crystal  case  method  remark  result
ferroelectric SrBi2Ta2O9  Zn-on-Bi substitution (Zn_{Bi})  DFT-HSE06  -  distance from the Zn atom to its nearest neighbour, O (charge +2) 1.91 Å; displacement of the Zn atom from the lattice site (charge +2) 0.60 Å; distance from the Zn atom to its nearest neighbour, O (charge -1) 1.93 Å; displacement of the Zn atom from the lattice site (charge -1) 0.93 Å
the reactant complex of the gas-phase oxygen transfer Ir(C2H4)(acac) + N2O → IrO(C2H4)(acac) + N2  singlet; acac: acetylacetonate  ωB97M-V//ωB97X-D3(BJ)  not checked against measurements; strong spin-orbit coupling is left out  enthalpy at 298 K relative to the separated reactants -127.2 kJ/mol